We ran Boltzmann transport with scattering in proportion to the density of states (r²SCAN's bands fitted to HSE06's, with spin-orbit coupling) on the magnesium nickel oxide Mg2NiO4 [Imma, #74] (temperature: 600, bands: hse06, doping: 21) and found that its Seebeck coefficient α with DOS-proportional scattering at an n-type doping level of 10²¹ cm⁻³ and 600 K is -84 uV/K and its thermopower at 600 K for hole doping of 10²¹ cm⁻³ in the DOS scattering model is 164 uV/K.
When Ba3SnTe4 [Pmm2] (temperature: 600, bands: hse06, doping: 21) is calculated with Boltzmann transport with scattering in proportion to the density of states (r²SCAN's bands fitted to HSE06's, with spin-orbit coupling), the Seebeck coefficient α with DOS-proportional scattering at an n-type doping level of 10²¹ cm⁻³ and 600 K is -54 uV/K and the thermopower at 600 K for hole doping of 10²¹ cm⁻³ in the DOS scattering model is 69 uV/K.
When Li3ScTi4Co2Ni3Ge5 [C2, #5] is calculated with Boltzmann transport with scattering in proportion to the density of states (r²SCAN's bands fitted to HSE06's, with spin-orbit coupling), the Seebeck coefficient α with DOS-proportional scattering at an n-type doping level of 10²¹ cm⁻³ and 600 K is -74 uV/K and the thermopower at 600 K for hole doping of 10²¹ cm⁻³ in the DOS scattering model is 121 uV/K.
When IrPTe [P213, #198] (temperature: 600, bands: hse06, doping: 21) is calculated with Boltzmann transport with scattering in proportion to the density of states (r²SCAN's bands fitted to HSE06's, with spin-orbit coupling), the Seebeck coefficient α with DOS-proportional scattering at an n-type doping level of 10²¹ cm⁻³ and 600 K is -9 uV/K and the thermopower at 600 K for hole doping of 10²¹ cm⁻³ in the DOS scattering model is 13 uV/K.
When the titanium oxide TiO2 [R-3, #148] (temperature: 600, bands: hse06, doping: 21) is calculated with Boltzmann transport with scattering in proportion to the density of states (r²SCAN's bands fitted to HSE06's, with spin-orbit coupling), the Seebeck coefficient α with DOS-proportional scattering at an n-type doping level of 10²¹ cm⁻³ and 600 K is -65 uV/K and the thermopower at 600 K for hole doping of 10²¹ cm⁻³ in the DOS scattering model is 201 uV/K.
When Tl9BiTe6 [I4/m] (temperature: 600, bands: hse06, doping: 21) is calculated with Boltzmann transport with scattering in proportion to the density of states (r²SCAN's bands fitted to HSE06's, with spin-orbit coupling), the Seebeck coefficient α with DOS-proportional scattering at an n-type doping level of 10²¹ cm⁻³ and 600 K is -11 uV/K and the thermopower at 600 K for hole doping of 10²¹ cm⁻³ in the DOS scattering model is 3 uV/K.
When BaS2 [Cmce] (temperature: 600, bands: hse06, doping: 21) is calculated with Boltzmann transport with scattering in proportion to the density of states (r²SCAN's bands fitted to HSE06's, with spin-orbit coupling), the Seebeck coefficient α with DOS-proportional scattering at an n-type doping level of 10²¹ cm⁻³ and 600 K is -209 uV/K and the thermopower at 600 K for hole doping of 10²¹ cm⁻³ in the DOS scattering model is 108 uV/K.
We ran Boltzmann transport with scattering in proportion to the density of states (r²SCAN's bands fitted to HSE06's, with spin-orbit coupling) on Ca2BiSbO6 [P21/c, #14] (temperature: 600, bands: hse06, doping: 21) and found that its Seebeck coefficient α with DOS-proportional scattering at an n-type doping level of 10²¹ cm⁻³ and 600 K is -13 uV/K and its thermopower at 600 K for hole doping of 10²¹ cm⁻³ in the DOS scattering model is 79 uV/K.